DFT results

Compound & Case & Theory & Remark & Base-10 logarithm of the equilibrium fractional coverage of the intact adsorbate at 250 °C, without reactions \\
\hline
amorphous SiO2 with 4.1 OH per nm², carrying the product of Ru(chd)(CO)3 → Ru(chd)(CO)2* + CO & H2 adsorbed, 1.45 nm² cell, gas at 10 Pa & transition-state theory on ωB97M-V//r2SCAN+rVV10 & not checked against measurements; one patch of a glass that a learned potential made; the precursor's own reaction is doubtful; the slab has a lower form & -7.3 \\